| compound | symmetry | functional | result |
|---|---|---|---|
| La2Y3S4 | C2/m | r2SCAN | bare conduction-electron plasma energy Ep 3.58 eV; minimum principal-axis bare plasma energy ħω_p,min 3.01 eV; ħω of the lowest plasmon 12.49 eV; negative of the ratio of the real to the imaginary part of the permittivity at 633 nm 0.99; solar absorptance of an opaque sample 42 %; visible light transmission (VLT) through a 10 nm film 57 % |
| ZrTiZn4 | Pmmm, #47 | r2SCAN | unscreened plasma frequency 3.55 eV; vF,rms 3.49 ×10⁵ m/s; ρ·λ 14.3 ×10⁻¹⁶ Ω m²; ħω_p,min 2.06 eV; ωp,max 5.39 eV; product of resistivity and electron mean free path along the most favourable axis 6.34 ×10⁻¹⁶ Ω m² |
| Ti3CrIn2C2 | P3m1, #156 | r2SCAN | 3d-projected electron count per Ti site in the occupied bands 2.8; occupied Ti 3d band center relative to the Fermi level -2.31 eV; 3d-projected electron count per Cr site in the occupied bands 5.0; occupied Cr 3d band center relative to the Fermi level -2.25 eV; 5s-projected electron count per In site in the occupied bands 1.2; occupied In 5s band center relative to the Fermi level -5.54 eV |
| TaNb2W3Mo6 | Immm, #71 | r2SCAN | Ta 5d projected DOS at the Fermi level (states/eV per Ta atom) 0.24; Nb 4d projected DOS at the Fermi level (states/eV per Nb atom) 0.26; W 5d projected DOS at the Fermi level (states/eV per W atom) 0.34; Mo 4d projected DOS at the Fermi level (states/eV per Mo atom) 0.49 |
| C34H28N4 | C2/m, #12 | r2SCAN+rVV10 | energy above the convex hull 189 meV atom⁻¹; atomisation energy per atom 5.23 eV atom⁻¹; calculated density 1.29 g/cm³ |
| Hf2Cr4Ge5 | Ibam, #72 | r2SCAN | Hf 5d projected DOS at the Fermi level (states/eV per Hf atom) 0.61; Cr 3d projected DOS at the Fermi level (states/eV per Cr atom) 0.88; Ge 4s projected DOS at the Fermi level (states/eV per Ge atom) 0.034; Ge 4p projected DOS at the Fermi level (states/eV per Ge atom) 0.19 |
| Sc2Co2Sn | Cmmm, #65 | r2SCAN | 44 component of the elastic stiffness tensor in Voigt notation 65.2 GPa; 55 component of the elastic stiffness tensor in Voigt notation 49.5 GPa; 66 component of the elastic stiffness tensor in Voigt notation 71.6 GPa |
| TlAlI4 | P21/c, #14 | r2SCAN+rVV10 | dNN(Al–I) 2.55 Å; dNN(Tl–I) 3.52 Å |